First-principles data

Compound & System & Functional & Remark & Result \\
\hline
substitutional defect Ge_Te in an unsupported 2H-MoTe$_2$ sheet one monolayer thick & - & HSE06 & such values missed their lab check & trap level E$_t$ − E$_v$ (+/0) -0.14 eV; trap depth E$_c$ − E$_t$ (+/0) 1.71 eV; (+1/0) transition level referenced to vacuum -5.36 eV; trap level E$_t$ − E$_v$ (0/-) 1.21 eV; trap depth E$_c$ − E$_t$ (0/-) 0.36 eV; (0/-1) transition level referenced to vacuum -4.00 eV \\
Te-substituted Pca2₁ Hf$_{0.5}$Zr$_{0.5}$O$_2$, 3.12% of cation sites & zero stress, single Zr$_{16}$Hf$_{15}$TeO$_{64}$ SQS, homogeneous polarization switching via the tetragonal phase & r2SCAN+rVV10 & not checked against measurements & polarisation switching barrier 70.0 meV per formula unit; E$_{reversed}$ − E$_{initial}$ (dopants fixed in place) 0.5 meV per formula unit; spontaneous polarisation along c, taken as half the switched charge 51.9 μC/cm2 \\
H$_3$O⁺-assisted cleavage of the Ge–O bond by HF in water for the GeH$_2$(SiH$_3$)-OH cluster model of SiGe & reactants plus 3 explicit H2O, preformed etchant complex conc. 1 M, associative mechanism & LC-ωPBE-D3(BJ)/SMD//B3LYP-D4 & this method missed its lab check & Gibbs free energy of association of the separated reactants into the reactant complex at 25 °C 16.6 kJ/mol; ΔG of the adduct intermediate with respect to the separate reactants at 25 °C 8.7 kJ/mol; free energy of the product complex with respect to the isolated reactants at 25 °C 4.0 kJ/mol \\
amorphous In-Zn-O with In:Zn = 5:1 & O atom (bonded to 3 In and 1 Zn; 3.17 Å from the defect) at an O vacancy holding one H (charge +1; as H on metal; the missing O was bonded to 3 In; nearest metals In at 2.1 Å, In at 2.3 Å, In at 2.5 Å, In at 3.1 Å and In at 3.2 Å) & HSE06 on r2SCAN geometries & such values missed their lab check; a learned potential made the glass & nuclear quadrupole coupling constant C_Q of ¹⁷O 1.35 MHz \\
Si(100) (2×1) reconstructed surface with every dimer atom capped by one Cl & Si2H6 adsorbed, in-plane cell area 1.18 nm², pressure of the gas 10 Pa & transition-state theory on HSE06-D3(BJ)//r2SCAN+rVV10 & not checked against measurements; a lower, reacted state exists & log10 of the fractional coverage of physisorbed or chemisorbed intact molecules in equilibrium with the gas at 250 °C, not counting reactions -8.4 \\
(10$\bar{1}$6)[1$\bar{2}$10] symmetric tilt grain boundary of hcp Re & - & PBEsol + Landauer transport & the same calculation in r2SCAN missed its lab check; may depend on the cell's size; the boundary changed form in its last relaxation & resistance–area product (RA) 1.19 fΩ m²; mean electron reflection probability 63.9 %; Landauer conductance per unit cross-sectional area 0.5375 ×10¹⁵ S/m² \\
TiCl$_4$⁻ + H$_2$O dissociation channel of gas-phase TiCl$_4$(OH$_2$)⁻ & - & ωB97M-V//ωB97X-D3(BJ) & not checked against measurements & dissociation energy D_0 0.32 eV \\
the reaction CH3NH2* → CH3NH* + H* on Si/Ti-terminated C54-TiSi2(131) (axes a < b < c) & - & rev-vdW-DF2 & - & transition-state N–H bond length for the bond being broken 1.52 Å; magnitude of the imaginary vibrational wavenumber at the saddle point, slab kept rigid 1062 1/cm; Q$_{ads}$^TS (Bader, net) -0.44 e; change in forward activation energy on including zero-point energy -0.23 eV \\